r2SCAN+U shifted to the HSE06 gap run on Na2RaU2O7 in I4/mmm finished: refractive index at 589 nm (E ⊥ c) = 1.98, refractive index at 589 nm for light polarized along c = 2.01
r2SCAN+U+rVV10 shifted to the HSE06 gap run on MnSnCl4 in Pmn21 finished: refractive index along the a axis at 589 nm = 2.02, n_b(589 nm) = 2.09, refractive index at 589 nm for light polarized along c = 2.06
r2SCAN+rVV10 shifted to the HSE06 gap run on C11H17N5O in P-1, no. 2 finished: refractive index at 589 nm in a direction 41° from the b axis = 1.60, n(589 nm) nearly ⊥ ab = 1.66, refractive index at 589 nm in a direction 40° from the a axis = 1.71
r2SCAN+rVV10 shifted to the HSE06 gap run on RbAgRuCl6 in C2 finished: n at 589 nm along the indicatrix axis 15° from the crystallographic c axis = 1.83, refractive index at 589 nm in a direction 32° from the a axis = 2.01, n_b(589 nm) = 2.03
r2SCAN+U shifted to the HSE06 gap run on SrCeInCl6 in P-31c, no. 163 finished: refractive index at 589 nm (E ⊥ c) = 1.68, refractive index at 589 nm for light polarized along c = 1.65
r2SCAN shifted to the HSE06 gap run on Ge(SO4)2 in R3 finished: refractive index at 589 nm (E ⊥ c) = 1.69, refractive index at 589 nm for light polarized along c = 1.67
r2SCAN+U shifted to the HSE06 gap run on mikasaite (Fe2(SO4)3) finished: refractive index at 589 nm (E ⊥ c) = 1.81, refractive index at 589 nm for light polarized along c = 1.80 [measured: refractive index 1.77 (at 589 nm, in the basal plane, uniaxial form), refractive index 1.76 (at 589 nm, along c, uniaxial form)]
r2SCAN+rVV10 shifted to the HSE06 gap run on C10H18O4 in P-1 finished: refractive index at 589 nm in a direction 39° from the a axis = 1.51, refractive index at 589 nm in a direction 22° from the b axis = 1.58, n at 589 nm along the indicatrix axis 30° from the crystallographic c axis = 1.62